Simulation summary

compound; symmetry; case; method; remark; result
In6ZrBa; P4/mmm, #123; uniaxial strain ε = +2% along [001]; DFT (PBE); -; density of states N(E) averaged over approximately E_F ± 0.2 eV 0.470 states/eV per atom
Hf5C2N3; I4/mmm, #139; -; PW91; -; density of states N(E) averaged over approximately E_F ± 0.2 eV 0.231 states/eV per atom
SnAuCuPd; F-43m, #216; under 5 GPa; DFT (PBEsol); -; "density of states N(E) averaged over approximately E_F ± 0.2 eV 0.344 states/eV per atom; average v_F 9.624 10⁵ m/s"
Ni3PtGe4; Pm, #6; -; PW91; -; density of states N(E) averaged over approximately E_F ± 0.2 eV 0.330 states/eV per atom
MnGeSe3; R3, #146; -; DFT (PBEsol); not the ground state; "density of states N(E) averaged over approximately E_F ± 0.2 eV 0.670 states/eV per atom; largest on-site spin moment 3.057 Bohr magnetons"
ordered W0.8Mo0.2N; Cm, #8; under 12 GPa; LAK; -; density of states N(E) averaged over approximately E_F ± 0.2 eV 0.488 states/eV per atom
NiAs-type MoN; -; +3% [11-20] uniaxial strain, lateral dimensions fixed; vdW-DF-cx; -; "density of states N(E) averaged over approximately E_F ± 0.2 eV 0.485 states/eV per atom; average v_F 6.683 10⁵ m/s"
Ga3NPAs; P3m1, #156; -; DFT (r2SCAN); -; density of states N(E) averaged over approximately E_F ± 0.2 eV 0.065 states/eV per atom
Pt2VSe6; P-3m1, #164; fixed VSn2Se6 cell; rev-vdW-DF2; -; "density of states N(E) averaged over approximately E_F ± 0.2 eV 0.358 states/eV per atom; spin polarization ratio near the Fermi energy 79.45 %; largest on-site spin moment 1.471 Bohr magnetons"
NiCoB; Fmmm, #69; under 16 GPa; SCAN; -; "density of states N(E) averaged over approximately E_F ± 0.2 eV 0.723 states/eV per atom; spin polarization ratio near the Fermi energy -36.91 %; largest on-site spin moment 1.180 Bohr magnetons"
ordered Cu3Sn0.5Ge0.5; Pmm2, #25; -; DFT (PBEsol); -; density of states N(E) averaged over approximately E_F ± 0.2 eV 0.274 states/eV per atom
orthorhombic PtSi; Pnma, #62; under 12 GPa; WC; -; density of states N(E) averaged over approximately E_F ± 0.2 eV 0.221 states/eV per atom
SnPtSe4; P-3m1; on the lattice of SnPtS4; DFT (PBE); -; density of states N(E) averaged over approximately E_F ± 0.2 eV 0.197 states/eV per atom
ReVSe4; P-6m2, #187; under 6 GPa; DFT-LDA; -; "density of states N(E) averaged over approximately E_F ± 0.2 eV 0.783 states/eV per atom; largest on-site spin moment 0.000 Bohr magnetons"
NbNBr; Pmn21, #31; fixed NbNCl cell; SCAN; -; density of states N(E) averaged over approximately E_F ± 0.2 eV 0.375 states/eV per atom
Mn6RuPtN2; P4/mmm; +1% biaxial strain in the (110) plane; DFT (PBE); doubtful; "density of states N(E) averaged over approximately E_F ± 0.2 eV 0.699 states/eV per atom; spin polarization ratio near the Fermi energy 15.65 %; largest on-site spin moment 3.272 Bohr magnetons; E(ε) − E(0) 2.017 meV atom⁻¹; direction-averaged in-plane stress σ_ip (positive for tension) 3.091 GPa"
fcc Pt; -; -; WC; -; "density of states N(E) averaged over approximately E_F ± 0.2 eV 1.818 states/eV per atom; average v_F 4.241 10⁵ m/s"
nickeline (NiAs); -; -; DFT (PBE); -; "density of states N(E) averaged over approximately E_F ± 0.2 eV 0.599 states/eV per atom; average v_F 5.294 10⁵ m/s; intraband plasma frequency ω_p (isotropic average) 6.382 eV; Drude plasma frequency for light polarized in the basal plane 6.347 eV; intraband plasma frequency ω_p (E ∥ c) 6.451 eV; directionally averaged resistivity–mean free path product 8.164 10⁻¹⁶ Ω m²"
CoRuMoNb; Pmmm, #47; under biaxial strain of -1.2% in the (001) plane; DFT (PBEsol); -; "density of states N(E) averaged over approximately E_F ± 0.2 eV 1.054 states/eV per atom; average v_F 4.384 10⁵ m/s; direction-averaged in-plane stress σ_ip (positive for tension) -3.200 GPa"
Pb2CGe; P3m1, #156; -; SCAN; -; density of states N(E) averaged over approximately E_F ± 0.2 eV 0.414 states/eV per atom
Ga3NPSb; P3m1, #156; -; DFT (PBEsol); -; density of states N(E) averaged over approximately E_F ± 0.2 eV 0.200 states/eV per atom
rock-salt GaAs; -; -; rSCAN; -; "density of states N(E) averaged over approximately E_F ± 0.2 eV 0.532 states/eV per atom; average v_F 9.339 10⁵ m/s"
B2 ScCd; Pm-3m; -; DFT (PBEsol); -; "density of states N(E) averaged over approximately E_F ± 0.2 eV 1.054 states/eV per atom; average v_F 3.301 10⁵ m/s; Voigt–Reuss–Hill shear modulus 36.51 GPa; Young's modulus E in the Hill approximation 94.50 GPa; elastic tensor component C11 97.34 GPa; elastic tensor component C12 66.14 GPa"
LiGe3O4; Cmmm, #65; under 20 GPa; DFT (PBE); -; density of states N(E) averaged over approximately E_F ± 0.2 eV 0.191 states/eV per atom
Mo2W; P-3m1, #164; under biaxial strain of +2.4% in the (0001) plane; r²SCAN+rVV10; -; "density of states N(E) averaged over approximately E_F ± 0.2 eV 0.519 states/eV per atom; average v_F 7.559 10⁵ m/s; E(ε) − E(0) 26.73 meV atom⁻¹; direction-averaged in-plane stress σ_ip (positive for tension) 11.08 GPa"
SnIn3Cu4; Pmm2, #25; uniaxial strain ε = -1.2% along [001]; DFT (r2SCAN); -; "density of states N(E) averaged over approximately E_F ± 0.2 eV 0.314 states/eV per atom; uniaxial stress (+ tensile, − compressive) -1.368 GPa"
ZrHf2CAs; R3m, #160; -; DFT (PBEsol); -; density of states N(E) averaged over approximately E_F ± 0.2 eV 0.566 states/eV per atom
Al3CuNiPt; P3m1, #156; -; AM05; -; density of states N(E) averaged over approximately E_F ± 0.2 eV 0.249 states/eV per atom
TiNbO4; Imm2; -; DFT (PBEsol); -; "density of states N(E) averaged over approximately E_F ± 0.2 eV 0.613 states/eV per atom; largest on-site spin moment 0.000 Bohr magnetons"
SnTaTiS6; P3m1, #156; under 4 GPa; DFT-LDA; -; density of states N(E) averaged over approximately E_F ± 0.2 eV 0.279 states/eV per atom
hcp Cd; -; -; LDA (VWN); -; "density of states N(E) averaged over approximately E_F ± 0.2 eV 0.230 states/eV per atom; average v_F 13.34 10⁵ m/s"
AlCuAg; I4mm, #107; -; LDA (VWN); -; "density of states N(E) averaged over approximately E_F ± 0.2 eV 0.238 states/eV per atom; average v_F 10.78 10⁵ m/s"